First-principles data

formula	space group	case	theory	remark	result
amorphous SiO2 with 4.1 OH/nm²	-	band of the antisymmetric deformation of CH3 bonded to Si (4 modes per cell) at the reacting site after the step O-H* + SiMe3(OMe) → O-SiMe2(OMe)* + CH4, lateral cell size 1.5 nm²	r2SCAN+rVV10	not checked against measurements; one small patch, and a learned potential made the glass; the product may have lower forms	infrared intensity (per cell, field normal to the surface) 6.6 km/mol
monoclinic hafnium(IV) oxide	P2_1/c	(Ca_Hf–Ti_Hf) defect complex, charge -1, spin 1/2, about C1 symmetry, nucleus: Hf with 7 O at 2.04 to 2.21 Å, 2.17 Å from the atom with the most spin	DD-PBE0 on HSE06 geometries	this charge is never the stable one; the isotropic part lacks core polarization	isotropic ¹⁷⁷Hf hyperfine coupling a -10.4 MHz; axial ¹⁷⁷Hf hyperfine coupling b (A∥ = a + 2b) -0.51 MHz